Calculated properties

1. O2 on clean monoclinic ZrO2(001), molecular adsorption, coverage 0.93 nm⁻²: rev-vdW-DF2//r2SCAN+rVV10 (remark: not checked against measurements; the surface is metastable, as it has a lower form) electronic adsorption energy ΔE_ads, exothermic negative -0.20 eV
2. amorphous oxide of Ga and Zn in the atomic ratio 1:1, O atom (bonded to 3 Ga; 3.37 Å from the defect) at an O vacancy (charge +2; the missing O was bonded to 2 Ga and 1 Zn; nearest metals Ga at 3.0 Å, Zn at 3.0 Å, Ga at 3.0 Å, Ga at 3.0 Å and Ga at 3.7 Å): HSE06 on r2SCAN geometries (remark: such values missed their lab check; a learned potential made the glass; includes a lasting rearrangement of the glass) ¹⁷O quadrupole coupling constant (C_Q) 5.89 MHz